First-principles data

r2SCAN on HSE06 geometries gives a N-for-O substitution paired with a Mg-for-Al substitution in alpha-aluminum(III) oxide (R-3c) (charge +1, spin 1/2, about C1 symmetry, nucleus: Al with 5 O at 1.86 to 1.96 Å and 1 N at 2.06 Å, 2.06 Å from the atom with the most spin) an aluminum-27 nuclear quadrupole coupling eQV_zz/h of 3.99 MHz and a spin-up minus spin-down electron count in the atom's Voronoi cell of -0.003 electrons.